Simulation summary

We ran HSE06 hybrid DFT on interstitial H in monoclinic Bi10O12(SeO4)3 in C2, No. 5 and found that its (+/−) level relative to the valence band maximum is 1.95 eV and its (+/−) level's depth below the conduction band minimum is 1.96 eV.
When a S-for-O substitution in triclinic Au(SeO3)Cl in P-1, No. 2 (Wyckoff position 2i (0.09, 0.0, 0.68)) is calculated with r²SCAN+rVV10 with HSE06 band edges, the no. of unpaired e⁻ (charge +2) is 0.00, the no. of unpaired e⁻ (charge +1) is 1 and the no. of unpaired e⁻ (charge 0) is 0.00.
We ran r2SCAN meta-GGA on tetragonal La3Ti2O7 (001) in I4/mmm, No. 139 (top layer O, then La) and found that its magnetization integrated within the sphere around each topmost Ti atom is 0.36 μB.
When the Zn vacancy in ZrCuSiAs-type LaZnAsO is calculated with r²SCAN with HSE06 band edges, the (0/−) level relative to the valence band maximum is 0.01 eV, the (0/−) level's depth below the conduction band minimum is 1.29 eV, the (−/2−) level relative to the valence band maximum is 0.06 eV and the (−/2−) level's depth below the conduction band minimum is 1.25 eV.
We ran r²SCAN+rVV10 on orthorhombic BaLaAuTe3 (010) in Cmcm, No. 63 (top layer Ba, then 2 Te) and found that its specific surface energy is 0.5 J/m^2.
When tetragonal Y3Au2 (100) in P4/mbm, No. 127 (top layer half a plane of Y, then Au) is calculated with r2SCAN meta-GGA, the work function φ is 3.2 eV.
When the (001) surface of SrV4O10 in P-1 (ending in O over 2 O, 2 O, O and 4 V) is calculated with r²SCAN+U, the O surface-atom displacement along the outward normal, referenced to the slab center is 0.00 angstrom.
We ran r²SCAN with HSE06 band edges on the O vacancy in trigonal YAlTeO6 in P-31c, No. 163 (remark: further charges may be stable) and found that its (2+/+) level relative to the valence band maximum is 2.20 eV, its (2+/+) level's depth below the conduction band minimum is 3.44 eV, its (+/0) level relative to the valence band maximum is 2.43 eV and its (+/0) level's depth below the conduction band minimum is 3.21 eV.
When a P-for-S substitution paired with a Ti-for-Mo substitution in 2H-moly disulfide is calculated with r2SCAN meta-GGA, the binding energy E_b (P_{S}^- + Ti_{Mo}^0 ⇌ (P_{S}-Ti_{Mo})^-, > 0 is attractive) is -0.32 eV and the binding energy E_b (P_{S}^- + Ti_{Mo}^- ⇌ (P_{S}-Ti_{Mo})^2-, > 0 is attractive) is -0.71 eV.
We ran r²SCAN with HSE06 band edges on a Nb-for-Ti substitution in orthorhombic ordered PbZr0.2Ti0.8O3 in Cmm2, No. 35 (4e (0, 0.1, 0.45)) (remark: further charges may be stable) and found that its no. of unpaired e⁻ (charge +1) is 0.00 and its no. of unpaired e⁻ (charge 0) is 1.
When monoclinic CoRh2Se4 (20-1) in C2/m, No. 12 (top layer Se, then Rh, Se and Co) is calculated with r2SCAN meta-GGA, the specific surface energy is 0.5 J/m^2.
We ran r2SCAN meta-GGA on an oxygen–silicon divacancy in zircon-type hafnium(IV) silicate (remark: the host may rearrange around v_O–v_Si(-4); v_O–v_Si(-4) may not be converged; v_O–v_Si can rearrange into a lower defect) and found that its (3−/4−) level relative to the valence band maximum is 6.04 eV.